DFT results

Task: estimate the r2SCAN with HSE06 band edges result for Ni_Zr in Ruddlesden-Popper ZrBa2O4 (remark: further charges may be stable).
Answer: unpaired electrons (charge 0) 0.00, unpaired electrons (charge -1) 1 and unpaired electrons (charge -2) 2

Task: estimate the DD-RSH-CAM result for Nb_Si in BeSiAsP (space group I2_12_12_1, #24).
Answer: transition level above valence band (+1/0) 0.42 eV, transition level below conduction band (+1/0) 1.17 eV, transition level above valence band (0/-1) 1.26 eV and transition level below conduction band (0/-1) 0.33 eV

Q: What does r2SCAN give for the (110) surface of LiTa3O8 (space group C2/c) (ending in O over O, from the bulk band edges)?
A: The electron affinity is 5.4 eV.

Task: estimate the DD-RSH-CAM result for H_i in half-Heusler BiPdY.
Answer: transition level above valence band (0/-1) 0.00 eV and transition level below conduction band (0/-1) 0.10 eV

Q: What does HSE06 give for the Te_As-H_i complex in zincblende GaAs (space group F-43m, #216)?
A: The transition level above valence band (+2/0) is 0.32 eV and the transition level below conduction band (+2/0) is 1.03 eV.

Q: What does r2SCAN give for a (001) slab of SmSF (space group P4/nmm, #129) (S termination above Sm)?
A: The outer atoms move out from slab middle (S) is 0.08 Å.

Q: What does r2SCAN+rVV10 with HSE06 band edges give for interstitial Se in 1T-HfSe2 (space group P-3m1) (in the growth that favours it most)?
A: The formation energy with Fermi level in mid gap is 1.84 eV.

Q: What does r2SCAN give for a (101) slab of Al2Ga2La (space group I4/mmm, #139) (a half layer of La termination above Al)?
A: The outer atoms move out from slab middle (La) is -0.31 Å.

Task: estimate the r2SCAN+rVV10 result for RhBaB (space group P4/nmm, #129).
Answer: volume 24 Å³ per atom

Q: What does r2SCAN with HSE06 band edges give for La on Sr's site in SrTiSiO5 (space group C2/c) (in the growth that favours it most) (remark: further charges may be stable)?
A: The formation energy with Fermi level in mid gap is -1.81 eV.

Q: What does r2SCAN+rVV10 with HSE06 band edges give for Vac_Sc in Sc2GeSe4 (space group Fd-3m, #227)?
A: The transition level above valence band (0/-1) is 0.01 eV, the transition level below conduction band (0/-1) is 1.23 eV, the transition level above valence band (-1/-3) is 0.30 eV and the transition level below conduction band (-1/-3) is 0.95 eV.

Task: estimate the PBE0 result for the C_O-W_Hf complex in baddeleyite-type HfO2 (remark: some electrons of C_O–W_Hf(-4) may be the host's own; C_O–W_Hf can rearrange into a lower defect).
Answer: transition level above valence band (-3/-4) 6.03 eV